Computed values

formula, symmetry, theory, G [GPa], Young's modulus [GPa], Poisson ratio, calculated density [g/cm³], B [GPa], universal elastic anisotropy index
CdGa4As4Se, R3m, r2SCAN, 38.3, 96.5, 0.26, 5.37, 67.1, 0.56
Hf3Fe2Zn3, P-62m, r2SCAN, 58.3, 150, 0.29, 10.6, 118, 0.59
Pt7Cu2, P-31m, r2SCAN, 80.1, 217, 0.35, 18.9, 248, 0.76
CuAu2InTe4, I-42m, r²SCAN+rVV10, 11.1, 31.4, 0.41, 7.62, 59.1, 2.0
Sr3Cu2O5, Immm, r2SCAN, 64.7, 163, 0.26, 5.59, 110, 0.38
MgIn4Ga, C2/m, r2SCAN, 7.5, 21.2, 0.42, 6.45, 45.5, 0.80
In4SnSe8, R3m, r²SCAN+rVV10, 16.2, 43.6, 0.35, 5.75, 47.9, 3.4
LaCo2Zn, R-3m, r2SCAN, 30.9, 82.6, 0.34, 6.97, 80.2, 2.3
Sr3InAlO6, R-3c, r2SCAN, 72.2, 181, 0.26, 5.59, 122, 0.47
SrSn2I6, C2/m, r²SCAN+rVV10, 6.6, 17.0, 0.30, 4.72, 13.7, 0.26
K3ScSb2, Ibam, r²SCAN+rVV10, 8.4, 21.4, 0.28, 2.87, 15.4, 0.61
Sc2TaCo2, Immm, r2SCAN, 42.3, 113, 0.34, 7.68, 115, 0.91
BaMgZn, C2/m, r2SCAN, 9.5, 25.0, 0.32, 3.92, 23.4, 2.8
KHoMo2O8, Pbcn, r2SCAN, 18.5, 47.5, 0.28, 4.72, 32.0, 1.4
LaGaAl2, Ama2, r2SCAN, 43.2, 107, 0.23, 4.92, 65.9, 0.80
C14H14CoN2O8, P-1, r²SCAN+rVV10, 13.0, 34.1, 0.31, 1.94, 18.6, 8.7